DFT (LDA) predicts that MgMoAu2 [P4/mmm] has a formation energy of -0.14 eV/atom.
DFT-r2SCAN gives TaMo5Pt2 [#115] a formation energy of -0.18 eV/atom.
MACE-MPA-0 (machine-learned potential) gives CaSn2Te3 [#164] a formation energy of -0.73 eV/atom.
DFT-PBEsol predicts that Sr2MgAlIn2 [#8] has a formation energy of -0.36 eV/atom.
SG4 gives CaAuZn2Sn [#107] a formation energy of -0.40 eV/atom.
DFT-PBEsol gives WMo5Pt2 [#115] a formation energy of -0.11 eV/atom.
DFT-r2SCAN gives LaNiBi [#194] a formation energy of -0.70 eV/atom.
DFT-PBEsol predicts that In2Ga2NSb3 [#25] has a formation energy of 0.09 eV/atom.
OFR2 predicts that Cd3HgSeTe3 [Pmm2] has a formation energy of -0.44 eV/atom.
DFT-r2SCAN gives NaCdPO4 (sodium cadmium phosphate) [#82] a formation energy of -2.16 eV/atom.
DFT-PBEsol predicts that Ni2AgGa2 [P-3m1] has a formation energy of -0.16 eV/atom.
rMS-RPBEl gives Zr4N3 [#65] a formation energy of -1.46 eV/atom.
r²SCAN+rVV10 gives CaTi2O5 [C2] (remark: doubtful: it includes the strain energy of another functional's geometry) a formation energy of -3.43 eV/atom.
BEEF-vdW predicts that LaAgZnAl2 [#44] has a formation energy of -0.36 eV/atom.
DFT-HSE06 predicts that Al4PBiSb2 [#160] (remark: doubtful: it includes the strain energy of another functional's geometry) has a formation energy of -0.26 eV/atom.
DFT-HSE06 gives Zr3Te4 [R-3m] (remark: doubtful: it includes the strain energy of another functional's geometry) a formation energy of -0.80 eV/atom.
DFT (LDA) predicts that HfP2 [P6/mmm] has a formation energy of -0.31 eV/atom.
SevenNet-0 (machine-learned potential) gives TiTaAu [#129] a formation energy of -0.32 eV/atom.
SOGGA11 gives Co2Ni4Pt3 [#12] a formation energy of -0.08 eV/atom.
vdW-DF3-opt2 predicts that Hf3Si3N8 [#166] has a formation energy of -1.23 eV/atom.
r²SCAN+D3(BJ)-ATM gives Sc2Hf2O7 [#12] a formation energy of -3.68 eV/atom.
DFT-r2SCAN gives ScPb2NbO6 [#38] a formation energy of -2.56 eV/atom.
DFT (LDA) gives ZrGe2 [Cmcm] (remark: doubtful: it includes the strain energy of another functional's geometry) a formation energy of -0.70 eV/atom.
DFT-HSE06 gives Hf3ZrO [Pm-3m] (remark: doubtful: it includes the strain energy of another functional's geometry) a formation energy of -1.10 eV/atom.
DFT (LDA) predicts that Cu2CdSiSe2Te2 [#5] has a formation energy of -0.23 eV/atom.
r²SCAN+D3(BJ)-ATM predicts that Bi2ScO4F [#12] has a formation energy of -2.29 eV/atom.
DFT-PBEsol predicts that NbPt2Al3 [#123] has a formation energy of -0.74 eV/atom.
r²SCAN+D3(BJ) predicts that Y6MoO12 [#148] (remark: doubtful: it includes the strain energy of another functional's geometry) has a formation energy of -3.61 eV/atom.
MACE-MPA-0+D3(BJ) (machine-learned potential) predicts that ZrRhBi [#216] has a formation energy of -0.72 eV/atom.
DFT-r2SCAN gives HfWTi2Si4 [Pm] a formation energy of -0.58 eV/atom.
DFT-r2SCAN predicts that ZnHgSSe [#9] has a formation energy of -0.57 eV/atom.
DFT-PBEsol gives RbYSe2 [R3m] a formation energy of -1.74 eV/atom.